Boltzmann equation in the hybrid HSE06 predicts that La₄PtTe₃ in Cmmm (remark: without scattering by electrons; metallic, and in good metals electrons carry most of the heat; the lattice part leaves out scattering by electrons, so may be too high) has a κ_L,max/κ_L,min at room temperature (HSE06, BTE) of 1.46, a min. principal κ_L (300 K, BTE, HSE06) of 2.99 W/mK and an orientation-averaged phonon thermal conductivity at room temperature calculated with the HSE06 hybrid functional of 3.6 W/mK.

r2SCAN+rVV10 predicts that ZnSc₂S₄ in Fd3̄m has a heat of formation of -1.86 eV atom⁻¹.

r2SCAN meta-GGA predicts that Zr3O in P6322 has a G-modulus of 62 GPa and an elastic modulus of 162 GPa.

r2SCAN+U gives the (111) surface plane of Ca₂MnSnO₆ in P2₁/c an E_surf of 1.40 J m⁻².

r2SCAN meta-GGA gives HfNb₃C₄ in Pm3̄m a heat of formation of -0.75 eV atom⁻¹.

r2SCAN with spin-orbit coupling predicts that HfGeO4 in I41/a has a relative weight of the Rashba component in the r2SCAN conduction-band-edge spin texture of 0.00 % and a valley splitting Δ_v of the valence band edge at the r²SCAN level of 0.000 meV.

HSE06 hybrid DFT gives ordered Mg₀.₇₅Cd₀.₂₅S in P4̄3m a calculated minimum direct band gap of 3.79 eV.

r2SCAN+U gives the (120) surface of DyFeO3 in Pnma an E_surf of 1.58 J m⁻².

r2SCAN meta-GGA gives In₃VO₆ in R3̄ a volumetric mass density of 6.59 g/cm³, an energy above the convex hull of competing phases of 38 meV per atom and a cohesive energy of 4.90 eV atom⁻¹.

Measurements on La2O3 (P-3m1) find a formation enthalpy of -1790 kJ/mol (298 K). HSE06 hybrid DFT gives cubic lanthana in Ia3̄ a heat of formation of -3.53 eV atom⁻¹.

r2SCAN meta-GGA predicts that RbNaCd3O4 in Cm has a total magnetic moment per atom of 0.00 μB/atom.

HSE06 hybrid DFT predicts that AuIn3O6 in C2/m has a calculated minimum direct band gap of 2.66 eV, a calculated E_g (with SOC) of 2.43 eV, a volumetric mass density of 8.23 g/cm³ and an energy above the convex hull of competing phases of 19 meV per atom.

r2SCAN meta-GGA gives MgCrO4 in Cmcm a max. principal κ_L (300 K, BTE, r2SCAN) of 13.33 W/mK.

r2SCAN meta-GGA gives the (010) surface plane of ZrSi₂O₆ in C2/c (remark: perhaps lowered by a distortion) an E_surf of 1.49 J m⁻².

r2SCAN+rVV10 gives the (11-20) surface of SnGe7Te8 in R3m an E_surf of 0.46 J m⁻².

r2SCAN meta-GGA predicts that the (102) surface plane of NaInSn₂ in P2₁2₁2₁ has an E_surf of 0.54 J m⁻².